When a free-standing (-101) slab of monoclinic (P21/c) HfO2 with 8 cation layers (clean slab) is calculated with HSE06 on r2SCAN+rVV10 geometries (remark: not checked against measurements; the k-mesh can miss a band edge), the ionisation energy (mean of both faces) is 7.61 eV, the electron affinity (mean of both faces) is 2.00 eV and the theoretical band gap (counting any surface states) is 5.61 eV.

When a free-standing (011) slab of monoclinic (P21/c) ZrO2 with 10 cation layers (clean slab) is calculated with one-shot HSE06 on r2SCAN+rVV10 orbitals and geometries (remark: this method missed its lab check; the k-mesh can miss a band edge), the ionisation energy (from the bulk band edge, mean of both faces) is 7.01 eV.

When a free-standing (001) slab of tetragonal (P42/nmc) Hf0.5Zr0.5O2 with 6 cation layers (indexed with a = 3.6 Å, b = 3.6 Å, c = 5.2 Å, alternating Hf/Zr planes, (2×1) surface cell, unpassivated) is calculated with HSE06 on r2SCAN+rVV10 geometries (remark: this method missed its lab check; it may have no barrier to the lower form; only metastable; the k-mesh can miss a band edge), the ionisation energy (from the bulk band edge, mean of both faces) is 8.94 eV.